When an O atom (bonded to 4 In; 2.93 Å from the defect) at an O vacancy (charge 0; the missing O was bonded to 3 In and 1 Ga; nearest metals Ga at 1.8 Å, In at 1.8 Å, In at 2.2 Å, In at 2.5 Å and Ga at 3.3 Å) in amorphous In-Ga-O with In:Ga = 1:1 is calculated with r2SCAN meta-GGA (remark: such values missed their lab check; a learned potential made the glass), the nuclear quadrupole coupling constant C_Q of ¹⁷O is -3.02 MHz and the EFG asymmetry parameter η is 0.60. We ran transition-state theory on r2SCAN+rVV10 on the reaction Si-C + H2 → Si-H + H-C of one molecule with one Si-C bond in Si40O40N18C10H14 model of amorphous SiOCN with 11 at.% hydrogen (at one 1.93 Å bond picked as typical, with the attacked Si bonded to 1 O, 1 N and 2 C, and the leaving C to 4 Si at angles of 102°, 107° and 113° to the bond) (remark: not checked against measurements; the glass is a bond-switching model; other bonds change too; no tunnelling or back reaction) and found that its log₁₀(k0/s⁻¹) at 900 °C, with the zero-point term absorbed into the prefactor k0 is 13.0.